Computed values

LiTi5N6 (C2/m) by RPBE -> adsorption energy of H by RPBE 0.15 eV
ScHf3TiMoN6(021) surface (C2) by DFT (r2SCAN) -> surface energy 1.95 J/m²